gaseous TaO(OMe)3 (name: trimethoxooxotantalum) was studied in binary-encounter-Bethe (BEB) theory on Hartree-Fock orbitals with an ωB97M-V threshold (remark: not checked against measurements; Hartree-Fock's electronic state may differ from DFT's), where its electron-impact ionization rate coefficient (Maxwellian electrons, kT = 2 eV) equals 1.8e-16 m³/s, its electron-impact ionization rate coefficient (Maxwellian electrons, kT = 3 eV) equals 1.9e-15 m³/s, its electron-impact ionization rate coefficient (Maxwellian electrons, kT = 5 eV) equals 1.6e-14 m³/s and its electron-impact ionization rate coefficient (Maxwellian electrons, kT = 10 eV) equals 9.8e-14 m³/s.

Within scalar-relativistic ωB97M-V, a neutral Cl atom interacting with a neutral Sb atom in vacuum (most stable electronic state found, E = 0 for the dissociated atoms) (remark: not checked against measurements) is found to have an interaction energy (0.6 Å apart) of 933.2 eV, an interaction energy (0.7 Å apart) of 556.2 eV, an interaction energy (0.8 Å apart) of 341.3 eV, an interaction energy (0.9 Å apart) of 219.3 eV, an interaction energy (1 Å apart) of 146.0 eV and an interaction energy (1.1 Å apart) of 98.90 eV.

Within ωB97M-V/SMD//B3LYP-D4 with no outer waters, the aqueous equilibrium [InCl(H2O)5]²⁺ + Cl⁻ ⇌ [InCl2(H2O)4]⁺ + H2O (remark: this method missed its lab check; the method's mean absolute error on like measurements is 8.1 log units) is found to have a log10 of the binding constant at 25 °C of 12.2 and a standard Gibbs energy of reaction at 25 °C of -69.9 kJ/mol.

the cleavage of the W–O bond by NH3 in water for the WO2(OH)-OWO2OH cluster model of WO3 (pathway with the entering group first bound to the metal, at 1 M etchant with 3 more explicit waters) was studied in PBE0-D3(BJ)/SMD//B3LYP-D4 (remark: this method missed its lab check; the metal has fewer neighbors than in many solids, so may react far more easily than its film; the metal may hold too few waters; ωB97M-V's barriers on metals are below measured ones; forms with a further bridge, which can be much lower, were left out), where its Gibbs energy barrier at 25 °C (largest rise from the reactants or any minimum reached first) equals 77.0 kJ/mol and its log10 of the Eyring rate per bond in s⁻¹ (25 °C, 1 mol/L of etchant) equals -0.7.

Within transition-state theory on rev-vdW-DF2//r²SCAN+rVV10, the reaction triazole → C2H2N3* + H* (by N-H scission; triazole = 1,2,4-triazole) on bare copper(111) (0.88 nm² slab cell, gas phase at 10 Pa) (remark: this method missed its lab check on sticking probabilities) is found to have a Arrhenius activation energy of the reaction from the adsorbed state (250 °C) of 0.84 eV, a log10 of the rate constant of the reaction from the adsorbed state in s⁻¹ (250 °C) of 4.9, a log10 of the reverse rate constant in s⁻¹ (250 °C) of 3.5 and a log10 of the reaction probability per collision (250 °C) of -5.3.

V_O defect in the interface region of Al2O3 on Al0.25Ga0.75N(0001) (3.9 Å into amorphous Al2O3 from interface 2 (N face, (000-1), of Al0.25Ga0.75N), site bonded to 4 Al) was studied in HSE06 (remark: one site in one model; one charge is only metastable; the glass itself may hold the carrier; a lower structure may be missing; this method missed its lab check; includes rebonding), where its mass-weighted displacement ΔQ between the charge states (+2/0) equals 10.5 amu^½ Å.

Mo(NH)(PF3)4 adsorbed on Mo/N-terminated β-Mo2N(001) was studied in rev-vdW-DF2 (remark: some starts fell apart, so it may be short-lived), where its shortest bond from adsorbate Mo to surface Mo equals 2.90 Å, its shortest bond from adsorbate F to surface Mo equals 2.25 Å, its shortest bond from adsorbate N to surface Mo equals 2.11 Å, its longest Mo-P bond length within the adsorbate equals 2.33 Å, its longest F-P bond length within the adsorbate equals 1.73 Å and its Mo-N bond length within the adsorbate equals 2.29 Å.

O vacancy in amorphous In–Ga–Zn–O with a cation ratio In:Ga:Zn of 1:3:6 (number of atoms: 154, sample index: 8) was studied in HISS (remark: a learned potential made the glass; not checked against measurements), where its long-range migration barrier from the deepest site (charge +2) equals 1.06 eV.

Within LAK ΔSCF on r²SCAN geometries, an In atom (with a share of the trapped electrons; neighbours O at 2.17, 2.21 and 2.30 Å; nearest metal In at 2.94 Å; 1.35 Å from the defect) at an O vacancy (charge 0; the missing O was bonded to 2 In and 1 Zn; nearest metals In at 1.4 Å, In at 2.1 Å, Zn at 2.2 Å, In at 3.2 Å and Zn at 3.3 Å) in non-crystalline In–Ga–Zn oxide with [In]:[Ga]:[Zn] = 5:1:3 (remark: not checked against measurements; a learned potential made the glass) is found to have a core-level In 3d binding-energy shift (relative to its element's mean in the defect-free film) of 0.16 eV.

antipolar orthorhombic Hf0.5Zr0.5O2 (Pbca) with 6.25% of the cations replaced by Sc and 3.12% of the anions by F (zero pressure, one Hf15Zr15Sc2O62F2 SQS) was studied in LDA (remark: not checked against measurements), where its energy relative to the polar Pca21 phase equals -14.7 meV per formula unit.

Within r²SCAN+rVV10, tetragonal (P42/nmc) Hf0.5Zr0.5O2 (clamped to the polar phase's (111) plane at 0% biaxial strain, in its own lowest orientation, one quasi-random Hf16Zr16O64 cell) is found to have a mean Born effective charge of Hf of 5.32 e, a mean Born effective charge of Zr of 5.40 e and a mean Born effective charge of O of -2.68 e.

Within HSE06 on r²SCAN+rVV10 geometries, Ca/Zr co-substituted AlN in the layered hexagonal phase, kept flat, with cation-site fractions of 4.17% and 4.17%, respectively (zero pressure, one Al44Ca2Zr2N48 SQS) (remark: not checked against measurements) is found to have a highest filled level relative to the wurtzite phase's (aligned at the anions) of 0.82 eV and a lowest empty level relative to the wurtzite phase's (aligned at the anions) of -0.20 eV.

Within PBE0-D3(BJ)//ωB97X-D3(BJ), the gas-phase dissociation GaH3(NCMe) → GaH3 + MeCN (NCMe: acetonitrile) (remark: not checked against measurements) is found to have a bond dissociation energy at 0 K of 0.60 eV.

Si(100)-(2×1) with one OH and one H on each dimer (OH all on the same side of the row) and adsorbed Cr(CO)6 (molecularly adsorbed at 0.85 per nm²) was studied in ωB97M-V//r²SCAN+rVV10 (remark: not checked against measurements; the clean slab may have lower forms), where its adsorption energy (negative if bound) equals -0.59 eV.

Within one-shot HSE06 on r²SCAN+rVV10 orbitals and geometries, an isolated slab with 6 metal-atom layers built from bulk ferroelectric Pca21 Hf0.5Zr0.5O2 in the (001) orientation (polar axis c, Hf and Zr in alternate planes, with 2 × (OH⁻ added on the positive face and H⁺ added on the negative face) per 26 Å² cell, faces named by its polarization as cut) (remark: not checked against measurements; the film left that phase as it relaxed, and what it became depends on the search) is found to have an excess energy per surface area (mean of both faces, relative to the crystal and free H2O at 0 K) of 0.216 J/m² and an energy relative to the bulk monoclinic (P21/c) phase and free H2O at 0 K of 126.1 meV per cation.

Within binary-encounter-Bethe (BEB) theory on Hartree-Fock orbitals with an ωB97M-V threshold, gaseous C6H6 (name: benzene) (remark: not checked against measurements) is found to have a total electron-impact ionization cross section at 10 eV of 0.234 Å², a total electron-impact ionization cross section at 12 eV of 0.933 Å², a total electron-impact ionization cross section at 15 eV of 2.12 Å², a total electron-impact ionization cross section at 20 eV of 4.63 Å², a total electron-impact ionization cross section at 30 eV of 8.57 Å² and a total electron-impact ionization cross section at 50 eV of 12.0 Å².